Calculated properties

PBEsol predicts that the (010) surface of Cd2ZnS2Te (Cm) (8.3 Å film) has an ionization potential (IP) of 5.7 eV.
r²SCAN+SOC predicts that Zn substituting for Ga in SrIrGaO6 (P312) (1 in 6) has a DOS near E$_F$ (about ±0.4 eV) of 0.512 states/eV per atom.